{"formula": "Si-Cl cleavage reaction between the OH⁻ anion and halogen-etched silicon in aqueous media (cluster model: Si(SiH3)3-Cl)", "case": "2 further explicit waters, etchant at 1 mol/L, direct path with no adduct", "xc": "ωB97M-V/C-PCM//B3LYP-D4", "remark": "this method missed its lab check; no saddle was found, so a constrained structure stands in for it", "Gibbs energy of the transition state relative to the separated reactants (Si-O forms, Si-Cl breaks and H transfer, 25 °C) [kJ/mol]": 33.5}